First-principles data

amorphous InGaZnO4, O atom (bonded to 1 In, 2 Ga and 1 Zn; 3.01 Å from the defect) at an O vacancy holding one H (charge -1; as H on metal; the missing O was bonded to 1 In and 3 Zn; nearest metals In at 1.4 Å, Zn at 2.2 Å, Zn at 2.4 Å, Zn at 3.0 Å and In at 3.2 Å) by r²SCAN (remark: not checked against measurements; a learned potential made the glass; metals trap two of the electrons, and in HSE06 such forms are almost never as stable as charge +1; includes a lasting rearrangement of the glass; without the cell's charged background, about 0.2 eV higher per unit of positive charge; with the core hole its sign may differ) → initial-state O 1s core-level binding energy shift relative to the O average in the defect-free film 0.32 eV, ΔE_B(O 1s, initial state) with respect to the same site in the defect-free cell -0.15 eV
amorphous Ga2O3, O atom (of a hydroxyl; neighbours Ga at 1.90 Å (which has 4 O), Ga at 2.15 Å (5 O); H at 0.970 Å; 0.97 Å from the defect) at interstitial H (charge +1; as a hydroxyl; nearest metals Ga at 2.4 Å, Ga at 2.6 Å, Ga at 2.6 Å, Ga at 3.1 Å and Ga at 3.4 Å) by r²SCAN (remark: not checked against measurements; a learned potential made the glass; includes a lasting rearrangement of the glass; without the cell's charged background, about 0.2 eV higher per unit of positive charge; with the core hole its sign may differ) → initial-state O 1s core-level binding energy shift relative to the O average in the defect-free film 1.19 eV, ΔE_B(O 1s, initial state) with respect to the same site in the defect-free cell 1.48 eV
amorphous oxide of In and Zn in the atomic ratio 1:3, O atom (bonded to 4 Zn; 3.14 Å from the defect) at interstitial H (charge -1; as a hydroxyl; nearest metals Zn at 2.3 Å, Zn at 2.4 Å, Zn at 2.5 Å, Zn at 2.7 Å and Zn at 2.9 Å) by r²SCAN (remark: not checked against measurements; a learned potential made the glass; it may ionize in a larger cell; metals trap two of the electrons, and in HSE06 such forms are almost never as stable as charge +1; includes a lasting rearrangement of the glass; without the cell's charged background, about 0.2 eV higher per unit of positive charge; with the core hole its sign may differ) → initial-state O 1s core-level binding energy shift relative to the O average in the defect-free film -0.26 eV, ΔE_B(O 1s, initial state) with respect to the same site in the defect-free cell -0.08 eV
amorphous In-Ga-Zn-O (In:Ga:Zn = 1:2:1), O atom (bonded to 2 In and 1 Zn; 2.93 Å from the defect) at an O vacancy holding one H (charge +1; as H on metal; the missing O was bonded to 1 Ga and 3 Zn; nearest metals Zn at 1.7 Å, Zn at 1.9 Å, Zn at 2.1 Å, Ga at 2.7 Å and In at 3.5 Å) by r²SCAN (remark: not checked against measurements; a learned potential made the glass; without the cell's charged background, about 0.2 eV higher per unit of positive charge; with the core hole its sign may differ) → initial-state O 1s core-level binding energy shift relative to the O average in the defect-free film 0.22 eV, ΔE_B(O 1s, initial state) with respect to the same site in the defect-free cell 0.27 eV
amorphous In-Ga-Zn-O (In:Ga:Zn = 1:1:2), O atom (bonded to 2 Ga and 1 Zn; 3.46 Å from the defect) at an O vacancy (charge +2; the missing O was bonded to 2 Ga and 1 Zn; nearest metals Zn at 1.9 Å, Ga at 2.2 Å, Zn at 2.5 Å, Zn at 2.6 Å and Ga at 2.9 Å) by r²SCAN (remark: not checked against measurements; a learned potential made the glass; includes a lasting rearrangement of the glass; without the cell's charged background, about 0.2 eV higher per unit of positive charge; with the core hole its sign may differ) → initial-state O 1s core-level binding energy shift relative to the O average in the defect-free film -0.22 eV, ΔE_B(O 1s, initial state) with respect to the same site in the defect-free cell -0.49 eV
amorphous In-Ga-Zn-O (In:Ga:Zn = 5:1:3), O atom (bonded to 2 In and 1 Ga; 2.69 Å from the defect) at an O vacancy (charge 0; the missing O was bonded to 1 Ga and 2 Zn; nearest metals Ga at 1.6 Å, Zn at 1.7 Å, Zn at 1.8 Å, In at 3.0 Å and Ga at 3.4 Å) by r²SCAN (remark: not checked against measurements; a learned potential made the glass; with the core hole its sign may differ) → initial-state O 1s core-level binding energy shift relative to the O average in the defect-free film 0.30 eV, ΔE_B(O 1s, initial state) with respect to the same site in the defect-free cell -0.12 eV
amorphous oxide of In and Zn in the atomic ratio 1:5, O atom (bonded to 1 In and 3 Zn; 3.16 Å from the defect) at interstitial H (charge -1; as H on metal; nearest metals Zn at 1.7 Å, Zn at 1.9 Å, In at 2.5 Å, Zn at 2.6 Å and Zn at 2.7 Å) by r²SCAN (remark: not checked against measurements; a learned potential made the glass; usually not the lowest form at this charge; without the cell's charged background, about 0.2 eV higher per unit of positive charge; with the core hole its sign may differ) → initial-state O 1s core-level binding energy shift relative to the O average in the defect-free film -0.06 eV, ΔE_B(O 1s, initial state) with respect to the same site in the defect-free cell 0.22 eV
amorphous In-Ga-Zn-O (In:Ga:Zn = 3:1:1), O atom (bonded to 4 In; 2.57 Å from the defect) at an O vacancy (charge 0; the missing O was bonded to 4 In; nearest metals In at 1.9 Å, In at 2.0 Å, In at 2.6 Å, In at 2.6 Å and In at 3.6 Å) by r²SCAN (remark: not checked against measurements; a learned potential made the glass; with the core hole its sign may differ) → initial-state O 1s core-level binding energy shift relative to the O average in the defect-free film 0.08 eV, ΔE_B(O 1s, initial state) with respect to the same site in the defect-free cell 0.40 eV
amorphous In-Ga-Zn-O (In:Ga:Zn = 1:3:2), O atom (bonded to 2 Ga and 1 Zn; 3.44 Å from the defect) at interstitial H (charge -1; as a hydroxyl; nearest metals Zn at 2.4 Å, Zn at 2.5 Å, Zn at 2.8 Å, In at 2.9 Å and Ga at 2.9 Å) by r²SCAN (remark: not checked against measurements; a learned potential made the glass; metals trap two of the electrons, and in HSE06 such forms are almost never as stable as charge +1; without the cell's charged background, about 0.2 eV higher per unit of positive charge; with the core hole its sign may differ) → initial-state O 1s core-level binding energy shift relative to the O average in the defect-free film 0.27 eV, ΔE_B(O 1s, initial state) with respect to the same site in the defect-free cell -0.08 eV
amorphous oxide of In and Zn in the atomic ratio 1:1, O atom (bonded to 1 In and 3 Zn; 3.39 Å from the defect) at an O vacancy (charge 0; the missing O was bonded to 4 In; nearest metals In at 1.9 Å, In at 2.1 Å, In at 2.2 Å, In at 2.4 Å and Zn at 3.5 Å) by r²SCAN (remark: not checked against measurements; a learned potential made the glass; it may ionize in a larger cell; with the core hole its sign may differ) → initial-state O 1s core-level binding energy shift relative to the O average in the defect-free film 0.04 eV, ΔE_B(O 1s, initial state) with respect to the same site in the defect-free cell -0.04 eV
amorphous oxide of In and Zn in the atomic ratio 1:2, O atom (neighbours Zn at 2.03 Å (which has 5 O), In at 2.09 Å (3 O), In at 2.11 Å (5 O), Zn at 2.14 Å (4 O); 2.93 Å from the defect) at an O vacancy (charge 0; the missing O was bonded to 3 In and 1 Zn; nearest metals In at 1.2 Å, Zn at 2.1 Å, In at 2.3 Å, In at 3.1 Å and In at 3.2 Å) by r²SCAN (remark: not checked against measurements; a learned potential made the glass; the structure isn't a minimum in HSE06; with the core hole its sign may differ) → initial-state O 1s core-level binding energy shift relative to the O average in the defect-free film -0.23 eV, ΔE_B(O 1s, initial state) with respect to the same site in the defect-free cell -0.30 eV
amorphous oxide of Ga and Zn in the atomic ratio 2:1, O atom (bonded to 2 Ga and 2 Zn; 3.51 Å from the defect) at an O vacancy holding one H (charge -1; as H on metal; the missing O was bonded to 2 Ga and 2 Zn; nearest metals Ga at 1.1 Å, Ga at 1.7 Å, Zn at 2.5 Å, Ga at 3.2 Å and Zn at 3.4 Å) by r²SCAN (remark: not checked against measurements; a learned potential made the glass; metals trap two of the electrons, and in HSE06 such forms are almost never as stable as charge +1; includes a lasting rearrangement of the glass; without the cell's charged background, about 0.2 eV higher per unit of positive charge; with the core hole its sign may differ) → initial-state O 1s core-level binding energy shift relative to the O average in the defect-free film -0.08 eV, ΔE_B(O 1s, initial state) with respect to the same site in the defect-free cell -0.25 eV